Simulation summary

According to r²SCAN, a neutral Hf vacancy in Hf2ZrPd9 in P4/mmm (24-atom cell, from the pure elements) has a defect formation energy of 3.70 eV.
At the AM05 level, a neutral Sc-on-Pd antisite defect (Sc_Pd) (site 3 of 5) in tetragonal ScVPd₁₄ in P4/mmm, #123 (32-atom cell, from the pure elements) (remark: doubtful: it includes the strain energy of another functional's geometry) shows a defect formation energy of -2.99 eV.
At the rev-vdW-DF2 level, a neutral Cd-on-Se antisite defect (Cd_Se) (next to 2 Cd and 4 Sn) in tetragonal CdSn₄Se₅ in I4, #79 (30-atom cell, from the pure elements) (remark: doubtful: it includes the strain energy of another functional's geometry) shows a defect formation energy of 1.91 eV.
At the GGA-PBEsol level, a neutral K interstitial in KNa2SbCl6 in R3 (30-atom cell, from the pure elements) shows a defect formation energy of -0.44 eV.
According to PET-OMat-S (machine-learned potential), a neutral Sb interstitial (Sbᵢ) in hexagonal Sc₄C₂SbP in P-6m2, #187 (32-atom cell, from the pure elements) has a defect formation energy of 1.69 eV.
At the HSE level, neutral interstitial O (Oᵢ) in monoclinic HfTa₅W₆ in C2/m, #12 (24-atom cell, from the pure elements) (remark: doubtful: it includes the strain energy of another functional's geometry) shows a defect formation energy of -3.47 eV.
At the SevenNet-l3i5 (machine-learned potential) level, a neutral Pt-on-Al antisite defect (Pt_Al) (5-fold site) in tetragonal SrPtAl₆ in P4/mmm, #123 (32-atom cell, from the pure elements) shows a defect formation energy of -2.48 eV.
At the PET-OMAD-S (machine-learned potential) level, a neutral Zr vacancy defect (Vac_Zr) (site 1 of 3) in orthorhombic Zr₅Ge₃ in Fmmm, #69 (32-atom cell, Ge-rich) shows a defect formation energy of 0.90 eV.
At the r²SCAN level, a neutral As interstitial (Asᵢ) in rhombohedral InAlAsSb in R3m, #160 (28-atom cell, from the pure elements) shows a defect formation energy of 2.70 eV.
At the GGA-PBEsol level, a neutral Ca vacancy defect (Vac_Ca) in monoclinic CaMg₁₁Pd in C2/m, #12 (52-atom cell, from the pure elements) shows a defect formation energy of 2.21 eV.
At the HSE level, a neutral Tc vacancy defect (Vac_Tc) (6-fold site) in monoclinic Tc₂P₃ in C2/m, #12 (30-atom cell, P-rich) (remark: doubtful: it includes the strain energy of another functional's geometry) shows a defect formation energy of 2.16 eV.
At the r²SCAN level, a neutral Ti-on-Mo antisite defect (Ti_Mo) in rhombohedral Ti₃MoC₄ in R-3m, #166 (32-atom cell, from the pure elements) shows a defect formation energy of -2.15 eV.
At the HSE level, a neutral Sc vacancy (site 2 of 3) in Sc2InN3 in P4/mmm (48-atom cell, from the pure elements) (remark: doubtful: it includes the strain energy of another functional's geometry) shows a defect formation energy of 11.18 eV.
According to HSE, a neutral Pt interstitial (Ptᵢ) in tetragonal Sr₂RhPt₃Si₄ in P-4m2, #115 (30-atom cell, from the pure elements) (remark: doubtful: it includes the strain energy of another functional's geometry) has a defect formation energy of 1.29 eV.
At the GGA-PBEsol level, a neutral Ga-on-As antisite defect (Ga_As) in monoclinic GaAl₂AsSb₂ in Cm, #8 (36-atom cell, from the pure elements) shows a defect formation energy of 2.18 eV.
At the GGA-PBEsol level, a neutral C vacancy defect (Vac_C) in monoclinic Sc₄GeCBi in P2₁/m, #11 (28-atom cell, from the pure elements) shows a defect formation energy of 2.01 eV.
According to r²SCAN, a neutral vanadium-on-Se antisite defect (7-fold site) in tetragonal V₄SbSe₈ in I-4m2, #119 (26-atom cell, from the pure elements) (remark: doubtful: it includes the strain energy of another functional's geometry) has a defect formation energy of 0.67 eV.
At the HSE level, a neutral Nb vacancy defect (Vac_Nb) in hexagonal NbPtGe in P-6m2, #187 (36-atom cell, from the pure elements) (remark: doubtful: it includes the strain energy of another functional's geometry) shows a defect formation energy of 0.55 eV.
According to r²SCAN+D3(BJ)-ATM, a neutral Y vacancy in RbLi2YCl6 in R-3 (40-atom cell, from the pure elements) (remark: doubtful: it includes the strain energy of another functional's geometry) has a defect formation energy of 14.14 eV.
According to PET-MAD-S 1.6 (machine-learned potential), a neutral W interstitial (Wᵢ) in tetragonal Cs₂WClBr₅ in I4mm, #107 (36-atom cell, from the pure elements) has a defect formation energy of 2.51 eV.
At the HSE level, a neutral Ga vacancy defect (Vac_Ga) (site 1 of 2) in monoclinic Ga₄Al₃As₇ in C2, #5 (56-atom cell, from the pure elements) (remark: doubtful: it includes the strain energy of another functional's geometry) shows a defect formation energy of 4.76 eV.
According to TM, neutral interstitial O (Oᵢ) in tetragonal V₄CrCo in P4/mmm, #123 (24-atom cell, from the pure elements) (remark: doubtful: it includes the strain energy of another functional's geometry) has a defect formation energy of -2.28 eV.
At the GAM level, a neutral Sn-on-Au antisite (11-fold site) in Ca2Au3Sn2 in C2/m (42-atom cell, from the pure elements) (remark: doubtful: it includes the strain energy of another functional's geometry) shows a defect formation energy of 1.31 eV.
According to PET-OMat-S (machine-learned potential), a neutral Cu-on-U antisite defect (Cu_U) in cubic UAuCu₄ in F-43m, #216 (24-atom cell, from the pure elements) (remark: not the ground state) has a defect formation energy of 0.84 eV.